Simulation summary

Within HSE06 hybrid DFT, a Zn-on-Al substitution paired with a Hf-on-Al substitution (Zn_Al–Hf_Al) in aluminium nitride (Q = +1, S = 1/2, point group ~Cs) is found to have a net spin on all the Al atoms of 0.00 electrons, a net spin on all the Hf atoms of 0.00 electrons, a net spin on all the N atoms of 0.95 electrons and a net spin on all the Zn atoms of 0.05 electrons.
An O atom (bonded to 2 In and 1 Ga; 2.83 Å from the defect) at an O vacancy with one H 2.6 Å away (charge -1; as H on metal; the missing O was bonded to 2 In and 1 Ga; the metals nearest to the vacant site are Ga at 1.6 Å, In at 1.9 Å, In at 2.0 Å, Ga at 3.6 Å and In at 3.7 Å) in amorphous In-Ga oxide (In:Ga = 1:1) was studied in LAK on r²SCAN geometries (remark: such values missed their lab check; a learned potential made the glass; metals trap two of the electrons, and in HSE06 such forms are almost never as stable as charge +1), where its quadrupole coupling C_Q of ¹⁷O equals 4.85 MHz.